{"compound": "fluorine-on-oxygen substitutional defect in InGaZnO₄ (amorphous)", "system": "first shell of the O site before the defect is introduced: Ga at 1.92 Å, Zn at 1.94, 1.99 and 2.06 Å", "method": "DD-PBE0", "remark": "a learned potential made the glass; not checked against measurements; one site in one model", "incorporation energy of ½F₂ into the O vacancy (initial charge 0, final charge +1, Fermi energy at the CBM, negative if exothermic) [eV]": -3.98, "incorporation energy of ½F₂ into the O vacancy (initial charge +2, final charge +1, Fermi energy at the CBM, negative if exothermic) [eV]": -5.27}
{"compound": "aqueous GaCl₂(H₂O)-NH₂ + HCl reaction (Ga–N cleavage, GaN cluster model)", "system": "3 extra explicit H2O, [preassociated etchant] = 1 M, via initial coordination of the entering group to the metal", "method": "PBE0-D3(BJ)/SMD//B3LYP-D4", "remark": "this method missed its lab check; includes the metal's uptake of water; the metal may hold too few waters", "ΔG of the reactant complex vs. separated reactants (25 °C) [kJ/mol]": -10.8, "Gibbs free energy change at 25 °C from the separated reactants to transition state 1 (Ga-Cl bond-forming step) [kJ/mol]": 17.5, "relative Gibbs energy ΔG of the intermediate (bond uncleaved, incoming non-water group bound to the metal, 25 °C, separated reactants as zero) [kJ/mol]": -14.0, "ΔG(TS2, Ga–N cleavage + H transfer) vs. separated reactants at 25 °C [kJ/mol]": 36.9, "product-complex free energy at 25 °C, referenced to the free reactants [kJ/mol]": -29.5}